DFT results

## pristine W(110), surface W atom (bonded to 10 W, and to N and Zr of the adsorbate; 0.1 Å above the adsorbate-free surface's top heavy atom) beside intact adsorbed ZrCp(NMe2)3, coverage = 0.88/nm2
r2SCAN on r2SCAN+rVV10 geometries results
remark: partly dissociated, with a bond stretched by over 18%
ground-state Bader charge of W: 0.05 e
Q_Bader of W (final state, incl. core-hole charge): -0.55 e